Relaxed structures from a DFT study of Au on Si's site near the interface of pseudomorphic Si0.75Ge0.25 on Si(001)

They can include metastable forms and reference structures, such as a clean host or a free molecule. Learned potentials proposed many of the starting structures, and made any amorphous part.

A periodic cell (AuGe30Si209, charge +1), relaxed in r2SCAN:
240
Lattice="12.174 0 0 0 12.174 0 0 0 32.9198" pbc="T T T"
Si 7.914 0.599 0.695
Si 11.563 1.854 0.7
Si 3.036 3.032 0.718
Si 6.679 4.287 0.697
Ge 10.343 5.476 0.72
Si 1.828 6.685 0.715
Si 5.467 7.925 0.714
Ge 9.12 9.135 0.72
Ge 0.626 10.309 0.697
Si 4.267 11.565 0.722
Ge 0.013 0.027 2.092
Si 3.658 1.217 2.085
Ge 7.31 2.445 2.087
Si 10.968 3.636 2.108
Si 2.406 4.853 2.065
Si 6.105 6.11 2.061
Si 9.751 7.312 2.123
Si 1.23 8.483 2.111
Si 4.857 9.74 2.092
Si 8.474 10.98 2.091
Ge 4.247 5.502 3.44
Si 7.911 6.716 3.439
Si 1.862 0.615 3.469
Si 5.469 1.803 3.462
Si 9.162 3.035 3.477
Si 0.602 4.281 3.461
Si 11.58 7.901 3.478
Si 3.039 9.141 3.468
Si 6.671 10.359 3.462
Ge 10.307 11.573 3.498
Si 6.088 0.01 4.838
Ge 8.533 4.885 4.85
Si 3.612 7.326 4.84
Si 7.297 8.526 4.789
Si 10.975 9.717 4.829
Si 2.465 10.98 4.825
Si 9.722 1.25 4.891
Ge 1.209 2.442 4.866
Ge 4.868 3.633 4.873
Si 0.006 6.085 4.855
Si 7.888 0.65 6.217
Si 10.383 5.475 6.245
Si 1.823 6.695 6.222
Ge 5.481 7.897 6.198
Ge 9.136 9.09 6.2
Ge 0.619 10.377 6.222
Si 4.26 11.626 6.197
Si 11.535 1.835 6.266
Si 3.029 3.061 6.277
Si 6.707 4.264 6.254
Si -0.001 0.039 7.639
Si 3.654 1.239 7.611
Si 7.303 2.452 7.609
Si 10.958 3.662 7.63
Si 2.431 4.89 7.617
Si 6.084 6.068 7.612
Si 9.725 7.259 7.612
Si 1.21 8.511 7.581
Ge 4.883 9.797 7.591
Ge 8.54 10.988 7.606
Si 1.834 0.644 8.982
Si 5.475 1.873 8.964
Si 9.124 3.044 8.984
Si 0.613 4.282 8.989
Si 4.268 5.466 8.972
Si 7.907 6.659 8.963
Ge 11.555 7.929 8.995
Ge 3.01 9.159 8.992
Si 6.711 10.37 8.988
Si 10.374 11.59 9.017
Si 1.254 2.473 10.345
Si 8.486 4.854 10.344
Ge 6.117 0.048 10.355
Si 9.725 1.231 10.358
Si 4.877 3.672 10.361
Si 0.024 6.09 10.374
Ge 3.664 7.284 10.396
Ge 7.316 8.516 10.356
Si 10.95 9.776 10.4
Si 2.383 11.003 10.364
Ge 11.589 1.819 11.724
Si 3.056 3.087 11.726
Si 6.693 4.268 11.746
Ge 10.318 5.521 11.721
Ge 4.231 11.6 11.745
Si 7.939 0.652 11.771
Si 1.811 6.69 11.774
Si 5.508 7.885 11.775
Si 9.13 9.177 11.761
Si 0.607 10.364 11.751
Si 3.632 1.286 13.108
Si 7.322 2.471 13.13
Si 2.45 4.884 13.134
Si 6.104 6.079 13.147
Si 9.684 7.349 13.119
Si 1.241 8.543 13.1
Si 8.512 10.991 13.126
Si 0.009 12.163 13.138
Ge 10.949 3.675 13.166
Ge 4.899 9.73 13.155
Si 1.843 0.639 14.452
Ge 5.475 1.844 14.527
Si 9.098 3.086 14.54
Si 0.652 4.265 14.501
Si 4.271 5.485 14.505
Si 7.909 6.715 14.529
Ge 11.546 7.964 14.469
Si 3.032 9.133 14.507
Si 6.736 10.368 14.549
Si 10.335 11.586 14.47
Si 2.46 11.013 15.804
Ge 9.719 1.223 15.904
Ge 1.229 2.437 15.915
Si 4.87 3.703 15.923
Si 8.518 4.903 15.912
Ge 12.169 6.097 15.897
Si 3.67 7.327 15.869
Si 7.325 8.535 15.912
Si 10.927 9.799 15.862
Si 6.079 12.159 15.924
Si 0.648 10.373 17.096
Si 1.859 6.738 17.224
Si 7.88 0.593 17.302
Si 11.568 1.796 17.305
Si 3.064 3.095 17.296
Si 6.703 4.283 17.282
Si 10.343 5.462 17.302
Si 5.48 7.928 17.267
Si 9.163 9.131 17.282
Si 4.228 11.571 17.262
Si 3.647 1.234 18.641
Si 7.297 2.44 18.643
Si 6.109 6.111 18.645
Au 1.15 8.6 18.63
Si 4.777 9.72 18.636
Si 8.492 10.932 18.648
Si 0.015 12.1 18.628
Si 10.96 3.633 18.661
Si 2.427 4.944 18.667
Si 9.826 7.32 18.66
Si 1.821 0.588 19.995
Si 5.474 1.823 20.009
Si 9.129 3.025 20.013
Si 0.61 4.26 20.017
Si 4.282 5.493 20.02
Si 7.955 6.704 20.013
Si 6.647 10.323 20.008
Si 10.345 11.52 19.998
Si 3.012 9.089 20.117
Si 11.62 7.852 20.16
Si 9.742 1.187 21.361
Si 1.215 2.418 21.364
Si 4.866 3.648 21.373
Si 8.526 4.858 21.373
Si 3.657 7.275 21.43
Si 7.296 8.512 21.374
Si 10.949 9.727 21.41
Si 2.414 10.96 21.399
Si 6.075 12.163 21.366
Si 12.164 6.019 21.462
Si 7.913 0.586 22.727
Si 11.561 1.808 22.73
Si 3.038 3.031 22.731
Si 6.694 4.249 22.733
Si 4.266 11.555 22.748
Si 10.321 5.433 22.786
Si 1.828 6.666 22.784
Si 5.496 7.896 22.768
Si 9.111 9.117 22.758
Si 0.599 10.342 22.768
Si 3.644 1.211 24.101
Si 7.304 2.416 24.09
Si 10.946 3.611 24.124
Si 2.437 4.838 24.123
Si 6.094 6.062 24.115
Si 9.73 7.287 24.112
Si 1.214 8.509 24.117
Si 4.868 9.729 24.107
Si 8.511 10.95 24.11
Si 12.165 12.173 24.114
Si 1.823 0.603 25.466
Si 5.478 1.813 25.455
Si 9.118 3.013 25.473
Si 0.601 4.241 25.471
Si 4.264 5.459 25.471
Si 7.912 6.678 25.479
Si 11.557 7.901 25.47
Si 3.043 9.122 25.468
Si 6.691 10.339 25.473
Si 10.34 11.557 25.47
Si 9.729 1.2 26.84
Si 1.215 2.424 26.833
Si 4.873 3.635 26.825
Si 8.52 4.847 26.83
Si 12.169 6.073 26.826
Si 3.652 7.292 26.821
Si 7.301 8.51 26.827
Si 10.951 9.73 26.826
Si 2.432 10.951 26.823
Si 6.078 12.167 26.826
Si 7.901 0.596 28.192
Si 11.562 1.818 28.19
Si 3.046 3.035 28.185
Si 6.692 4.245 28.188
Si 10.344 5.462 28.186
Si 1.825 6.689 28.18
Si 5.475 7.901 28.181
Si 9.126 9.123 28.187
Si 0.607 10.341 28.18
Si 4.254 11.56 28.187
Si 3.65 1.214 29.549
Si 2.437 4.866 29.54
Si 6.077 6.075 29.541
Si 9.731 7.292 29.538
Si 1.219 8.517 29.539
Si 4.869 9.729 29.536
Si 8.515 10.949 29.549
Si 0.002 12.166 29.543
Si 7.297 2.423 29.552
Si 10.956 3.644 29.553
Si 1.825 0.605 30.906
Si 5.471 1.822 30.916
Si 9.123 3.035 30.906
Si 0.616 4.26 30.902
Si 4.254 5.475 30.909
Si 7.901 6.691 30.895
Si 11.562 7.903 30.887
Si 3.05 9.121 30.899
Si 6.687 10.343 30.902
Si 10.348 11.568 30.898
Si 8.495 4.864 32.248
Si 10.952 9.731 32.23
Si 2.471 10.957 32.25
Si 9.742 1.215 32.269
Si 1.219 2.434 32.264
Si 4.855 3.651 32.274
Si 0.018 6.094 32.253
Si 3.648 7.302 32.274
Si 7.274 8.51 32.253
Si 6.085 12.167 32.27

A periodic cell (AuGe30Si209, charge +2, net moment 1 μB), relaxed in r2SCAN:
240
Lattice="12.174 0 0 0 12.174 0 0 0 32.9198" pbc="T T T"
Si 7.915 0.601 0.693
Si 11.564 1.856 0.697
Si 3.039 3.034 0.716
Si 6.681 4.289 0.695
Ge 10.344 5.477 0.718
Si 1.83 6.687 0.712
Si 5.47 7.928 0.71
Ge 9.122 9.136 0.716
Ge 0.629 10.311 0.695
Si 4.27 11.567 0.719
Ge 0.012 0.027 2.091
Si 3.659 1.217 2.084
Ge 7.309 2.446 2.087
Si 10.967 3.636 2.109
Si 2.406 4.853 2.065
Si 6.105 6.112 2.06
Si 9.749 7.312 2.123
Si 1.229 8.483 2.111
Si 4.857 9.741 2.091
Si 8.473 10.979 2.091
Ge 4.249 5.499 3.441
Si 7.912 6.712 3.442
Si 1.863 0.611 3.469
Si 5.47 1.799 3.464
Si 9.162 3.031 3.479
Si 0.603 4.277 3.462
Si 11.58 7.896 3.478
Si 3.04 9.137 3.468
Si 6.671 10.354 3.465
Ge 10.307 11.569 3.498
Si 6.088 0.005 4.842
Si 3.61 7.32 4.844
Si 7.295 8.519 4.797
Si 10.972 9.712 4.832
Si 2.465 10.975 4.827
Si 9.72 1.245 4.894
Ge 1.209 2.436 4.868
Ge 4.868 3.629 4.877
Ge 8.531 4.88 4.856
Si 0.002 6.08 4.859
Si 7.888 0.642 6.224
Si 1.821 6.684 6.226
Ge 5.479 7.883 6.207
Ge 9.136 9.084 6.206
Ge 0.619 10.368 6.224
Si 4.261 11.616 6.202
Si 11.535 1.827 6.268
Si 3.029 3.05 6.281
Si 6.706 4.254 6.263
Si 10.38 5.466 6.252
Si 12.172 0.03 7.641
Si 3.652 1.227 7.618
Si 7.301 2.441 7.622
Si 10.957 3.651 7.637
Si 2.426 4.877 7.623
Si 6.077 6.052 7.629
Si 9.72 7.251 7.62
Si 1.207 8.501 7.584
Ge 4.881 9.786 7.599
Ge 8.538 10.98 7.618
Si 1.832 0.63 8.988
Si 5.472 1.857 8.978
Si 9.127 3.031 8.995
Si 0.611 4.267 8.999
Si 4.257 5.443 8.989
Si 7.903 6.65 8.976
Ge 11.553 7.917 9.001
Ge 3.007 9.145 8.998
Si 6.709 10.355 9.001
Si 10.377 11.579 9.025
Ge 6.109 0.028 10.371
Si 9.729 1.217 10.372
Si 1.25 2.454 10.359
Si 4.861 3.644 10.386
Si 8.486 4.843 10.353
Si 0.025 6.077 10.382
Ge 3.657 7.27 10.404
Ge 7.311 8.504 10.377
Si 10.949 9.762 10.408
Si 2.374 10.987 10.371
Ge 11.592 1.805 11.748
Si 6.688 4.254 11.747
Ge 10.321 5.511 11.731
Si 7.942 0.632 11.78
Si 3.038 3.049 11.763
Si 1.808 6.675 11.786
Si 5.494 7.874 11.791
Si 9.135 9.161 11.776
Si 0.603 10.344 11.764
Ge 4.216 11.579 11.759
Si 7.317 2.454 13.123
Si 2.448 4.87 13.149
Si 6.103 6.064 13.149
Si 9.698 7.336 13.138
Si 1.235 8.525 13.118
Si 8.508 10.97 13.14
Si 3.605 1.233 13.158
Ge 10.953 3.669 13.184
Ge 4.868 9.713 13.178
Si 0.002 12.133 13.162
Si 1.809 0.567 14.527
Ge 5.474 1.824 14.521
Si 9.088 3.079 14.534
Si 0.657 4.264 14.526
Si 4.277 5.461 14.511
Si 7.909 6.703 14.523
Ge 11.557 7.952 14.506
Si 6.716 10.358 14.545
Si 10.328 11.576 14.496
Si 3.007 9.101 14.552
Ge 9.704 1.225 15.907
Ge 1.225 2.419 15.924
Si 4.879 3.677 15.918
Si 8.514 4.893 15.905
Ge 0.022 6.098 15.949
Si 3.681 7.29 15.889
Si 7.306 8.524 15.889
Si 10.905 9.779 15.897
Si 2.413 10.917 15.928
Si 6.073 12.149 15.921
Si 7.867 0.6 17.3
Si 11.537 1.854 17.301
Si 3.09 3.026 17.288
Si 6.703 4.271 17.276
Si 10.327 5.474 17.295
Si 1.928 6.636 17.297
Si 5.493 7.907 17.261
Si 9.107 9.145 17.27
Si 0.514 10.419 17.259
Si 4.241 11.545 17.276
Si 3.665 1.199 18.648
Si 7.295 2.442 18.644
Si 6.096 6.091 18.635
Si 9.728 7.321 18.623
Au 1.231 8.541 18.615
Si 4.875 9.723 18.624
Si 8.502 10.956 18.646
Si 12.146 0.033 18.662
Si 10.94 3.667 18.665
Si 2.47 4.831 18.671
Si 1.827 0.609 19.998
Si 5.481 1.823 20.011
Si 9.118 3.044 20.012
Si 0.611 4.263 20.003
Si 4.291 5.469 20.019
Si 7.91 6.702 20.014
Si 11.505 7.943 20.024
Si 3.11 9.101 20.048
Si 6.689 10.344 20.018
Si 10.321 11.579 20.011
Si 0.03 6.11 21.346
Si 9.725 1.226 21.378
Si 1.218 2.435 21.369
Si 4.883 3.643 21.379
Si 8.526 4.877 21.367
Si 3.678 7.278 21.393
Si 7.304 8.523 21.372
Si 10.946 9.77 21.379
Si 2.419 10.945 21.352
Si 6.083 12.171 21.37
Si 7.907 0.607 22.738
Si 11.565 1.827 22.726
Si 3.044 3.048 22.728
Si 6.705 4.262 22.739
Si 10.353 5.494 22.718
Si 1.832 6.705 22.739
Si 9.118 9.132 22.745
Si 0.609 10.349 22.736
Si 4.26 11.56 22.726
Si 5.499 7.913 22.756
Si -0.001 0.006 24.094
Si 3.644 1.218 24.087
Si 7.307 2.435 24.097
Si 10.968 3.66 24.083
Si 2.436 4.87 24.094
Si 6.098 6.08 24.105
Si 9.748 7.308 24.092
Si 1.218 8.527 24.099
Si 4.866 9.742 24.095
Si 8.519 10.964 24.102
Si 5.477 1.824 25.448
Si 9.137 3.049 25.448
Si 1.825 0.614 25.454
Si 0.611 4.266 25.454
Si 4.261 5.481 25.455
Si 7.923 6.695 25.461
Si 11.568 7.917 25.46
Si 3.043 9.135 25.458
Si 6.694 10.35 25.46
Si 10.351 11.568 25.457
Si 6.083 0.004 26.816
Si 9.744 1.224 26.815
Si 1.218 2.441 26.815
Si 4.867 3.651 26.81
Si 8.526 4.866 26.817
Si 0 6.09 26.819
Si 3.653 7.307 26.813
Si 7.308 8.523 26.814
Si 10.957 9.743 26.819
Si 2.436 10.963 26.815
Si 7.913 0.615 28.171
Si 11.57 1.832 28.179
Si 3.046 3.047 28.176
Si 6.693 4.257 28.172
Si 10.349 5.477 28.179
Si 1.828 6.7 28.175
Si 5.48 7.912 28.17
Si 9.132 9.136 28.177
Si 0.613 10.352 28.175
Si 4.259 11.57 28.179
Si 0.006 0.005 29.535
Si 3.652 1.224 29.54
Si 7.299 2.434 29.538
Si 10.958 3.655 29.545
Si 2.437 4.875 29.534
Si 6.079 6.084 29.531
Si 9.733 7.304 29.532
Si 1.222 8.527 29.535
Si 4.873 9.738 29.528
Si 8.522 10.965 29.536
Si 1.829 0.612 30.901
Si 5.476 1.83 30.907
Si 9.125 3.042 30.898
Si 0.617 4.266 30.898
Si 4.257 5.481 30.903
Si 7.903 6.697 30.888
Si 11.564 7.911 30.884
Si 3.055 9.128 30.894
Si 6.693 10.353 30.892
Si 10.353 11.576 30.891
Si 8.495 4.869 32.244
Si 7.275 8.518 32.246
Si 10.953 9.738 32.226
Si 2.473 10.963 32.246
Si 6.087 0 32.264
Si 9.742 1.22 32.265
Si 1.22 2.44 32.261
Si 4.857 3.656 32.269
Si 0.018 6.1 32.251
Si 3.65 7.307 32.271

A periodic cell (AuGe30Si209, charge +3), relaxed in r2SCAN:
240
Lattice="12.174 0 0 0 12.174 0 0 0 32.9198" pbc="T T T"
Si 7.917 0.6 0.693
Si 11.567 1.856 0.697
Si 3.041 3.035 0.717
Si 6.683 4.288 0.696
Ge 10.346 5.477 0.719
Si 1.831 6.687 0.712
Si 5.471 7.928 0.71
Ge 9.124 9.136 0.716
Ge 0.631 10.311 0.694
Si 4.271 11.567 0.719
Ge 0.012 0.028 2.09
Si 3.658 1.218 2.084
Ge 7.309 2.447 2.087
Si 10.968 3.637 2.109
Si 2.406 4.855 2.065
Si 6.104 6.113 2.06
Si 9.749 7.313 2.122
Si 1.229 8.484 2.11
Si 4.856 9.741 2.09
Si 8.472 10.98 2.091
Ge 4.251 5.497 3.439
Si 7.914 6.709 3.439
Si 1.864 0.608 3.467
Si 5.471 1.797 3.461
Si 9.165 3.028 3.476
Si 0.606 4.275 3.461
Si 11.583 7.893 3.476
Si 3.041 9.134 3.466
Si 6.672 10.351 3.461
Ge 10.309 11.566 3.494
Si 6.086 0.003 4.838
Si 3.609 7.319 4.842
Si 7.294 8.518 4.793
Si 10.972 9.71 4.828
Si 2.463 10.973 4.825
Si 9.72 1.243 4.891
Ge 1.208 2.434 4.866
Ge 4.867 3.627 4.875
Ge 8.531 4.878 4.852
Si 0.003 6.077 4.857
Si 7.888 0.637 6.218
Si 10.382 5.461 6.247
Si 1.823 6.68 6.224
Ge 5.48 7.879 6.202
Ge 9.137 9.078 6.2
Ge 0.619 10.363 6.221
Si 4.261 11.611 6.197
Si 11.536 1.822 6.264
Si 3.031 3.046 6.278
Si 6.708 4.25 6.256
Si 12.169 0.025 7.638
Si 3.653 1.223 7.615
Si 7.3 2.436 7.615
Si 10.955 3.646 7.633
Si 2.425 4.873 7.62
Si 6.076 6.048 7.622
Si 9.719 7.245 7.614
Si 1.206 8.497 7.582
Ge 4.878 9.783 7.594
Ge 8.535 10.975 7.609
Si 1.832 0.624 8.982
Si 5.475 1.852 8.972
Si 9.124 3.025 8.988
Si 0.609 4.261 8.993
Si 4.259 5.439 8.982
Si 7.903 6.643 8.969
Ge 11.552 7.91 8.996
Ge 3.008 9.14 8.994
Si 6.709 10.35 8.992
Si 10.374 11.57 9.017
Si 8.479 4.835 10.347
Ge 6.112 0.023 10.365
Si 9.72 1.207 10.363
Si 1.248 2.448 10.353
Si 4.864 3.64 10.379
Si 0.02 6.07 10.377
Ge 3.657 7.264 10.399
Ge 7.308 8.498 10.365
Si 10.945 9.756 10.402
Si 2.375 10.983 10.367
Ge 11.586 1.792 11.73
Si 3.041 3.048 11.749
Si 6.685 4.249 11.748
Ge 10.314 5.502 11.722
Si 7.942 0.625 11.781
Si 1.806 6.668 11.776
Si 5.498 7.867 11.783
Si 9.128 9.157 11.767
Si 0.602 10.339 11.754
Ge 4.22 11.577 11.751
Si 3.612 1.237 13.143
Si 7.313 2.448 13.126
Si 2.443 4.863 13.139
Si 9.678 7.327 13.124
Si 1.233 8.52 13.106
Si 8.509 10.961 13.142
Ge 10.938 3.649 13.163
Si 6.095 6.061 13.15
Ge 4.881 9.711 13.164
Si 0 12.128 13.153
Si 1.815 0.582 14.501
Ge 5.47 1.825 14.524
Si 9.087 3.068 14.535
Si 0.643 4.235 14.492
Si 4.263 5.463 14.509
Si 7.899 6.7 14.527
Ge 11.542 7.94 14.475
Si 3.015 9.105 14.524
Si 10.336 11.565 14.494
Si 6.719 10.354 14.55
Ge 9.709 1.211 15.908
Ge 1.223 2.416 15.92
Si 4.868 3.684 15.918
Si 8.504 4.885 15.905
Ge 12.156 6.059 15.888
Si 3.66 7.304 15.883
Si 7.3 8.52 15.903
Si 10.914 9.754 15.889
Si 2.441 10.938 15.883
Si 6.075 12.149 15.922
Si 1.841 6.668 17.221
Si 0.573 10.38 17.192
Si 7.87 0.594 17.303
Si 11.552 1.814 17.3
Si 3.07 3.066 17.288
Si 6.694 4.274 17.278
Si 10.325 5.45 17.289
Si 5.468 7.919 17.271
Si 9.119 9.131 17.278
Si 4.237 11.565 17.275
Si 3.654 1.227 18.647
Si 7.294 2.442 18.643
Si 6.099 6.104 18.636
Si 9.774 7.31 18.629
Au 1.249 8.543 18.64
Si 4.827 9.733 18.639
Si 8.497 10.944 18.648
Si 10.949 3.64 18.663
Si 2.438 4.899 18.664
Si 0 12.142 18.66
Si 1.831 0.613 20.004
Si 5.477 1.834 20.012
Si 9.121 3.038 20.012
Si 0.609 4.263 20.005
Si 4.28 5.499 20.014
Si 7.928 6.706 20.013
Si 6.67 10.345 20.019
Si 10.33 11.559 20.007
Si 11.551 7.906 20.073
Si 3.068 9.153 20.119
Si 6.083 0.007 21.373
Si 9.736 1.217 21.372
Si 1.22 2.438 21.371
Si 4.873 3.662 21.371
Si 8.528 4.875 21.366
Si 0.029 6.078 21.391
Si 3.668 7.295 21.409
Si 7.306 8.526 21.371
Si 10.967 9.763 21.39
Si 2.434 10.993 21.411
Si 7.916 0.61 22.734
Si 11.567 1.83 22.728
Si 3.046 3.056 22.731
Si 6.7 4.269 22.734
Si 10.341 5.484 22.74
Si 9.125 9.131 22.746
Si 1.836 6.704 22.763
Si 5.502 7.921 22.762
Si 0.612 10.361 22.761
Si 4.28 11.587 22.76
Si 12.172 0.019 24.11
Si 3.652 1.24 24.106
Si 7.309 2.441 24.093
Si 10.967 3.655 24.096
Si 2.441 4.87 24.109
Si 6.099 6.084 24.108
Si 9.746 7.31 24.102
Si 1.22 8.532 24.113
Si 4.873 9.749 24.106
Si 8.524 10.97 24.102
Si 1.83 0.623 25.463
Si 5.487 1.837 25.459
Si 9.134 3.051 25.454
Si 0.611 4.269 25.463
Si 4.267 5.484 25.464
Si 7.921 6.7 25.468
Si 11.567 7.922 25.468
Si 3.049 9.141 25.467
Si 6.703 10.355 25.466
Si 10.35 11.576 25.465
Si 6.087 0.012 26.821
Si 9.74 1.229 26.824
Si 1.22 2.447 26.826
Si 4.874 3.659 26.822
Si 8.526 4.87 26.823
Si 0 6.094 26.825
Si 3.655 7.312 26.82
Si 7.309 8.528 26.822
Si 10.957 9.75 26.825
Si 2.438 10.97 26.822
Si 7.914 0.619 28.18
Si 11.57 1.837 28.184
Si 3.05 3.053 28.182
Si 6.698 4.264 28.182
Si 10.35 5.481 28.184
Si 1.831 6.704 28.179
Si 5.481 7.917 28.177
Si 9.134 9.14 28.184
Si 0.615 10.358 28.179
Si 4.263 11.576 28.183
Si 0.006 0.01 29.54
Si 3.654 1.229 29.545
Si 7.299 2.44 29.546
Si 10.957 3.66 29.55
Si 2.438 4.881 29.539
Si 6.08 6.091 29.538
Si 9.734 7.309 29.537
Si 1.222 8.533 29.538
Si 4.874 9.745 29.533
Si 8.521 10.969 29.542
Si 1.832 0.616 30.903
Si 5.477 1.833 30.912
Si 9.128 3.044 30.903
Si 0.619 4.269 30.901
Si 4.259 5.485 30.907
Si 7.905 6.701 30.892
Si 11.567 7.913 30.886
Si 3.056 9.131 30.896
Si 6.694 10.356 30.896
Si 10.355 11.579 30.894
Si 8.495 4.873 32.247
Si 7.274 8.522 32.249
Si 10.953 9.742 32.228
Si 2.472 10.966 32.248
Si 6.086 0.003 32.267
Si 9.742 1.224 32.268
Si 1.22 2.444 32.263
Si 4.857 3.66 32.272
Si 0.018 6.103 32.252
Si 3.649 7.311 32.272
